We ran LAK on monoclinic Sc<sub>2</sub>Cr<sub>2</sub>CSi<sub>2</sub> (space group C2/m, monoclinic) (at 16 GPa) and found that its calculated VBM–CBM gap is 0.00 eV.